compound & symmetry & system & theory & position of filled surface states above the valence band edge [eV] & scalar surface stress ½ Tr f (positive if tensile) [N/m] \\
\hline
MgO$_5$Zr$_2$(100) surface & Cmcm & top layer MgO5Zr2, then MgO5Zr2 & r2SCAN & 0.52 & 1.3 \\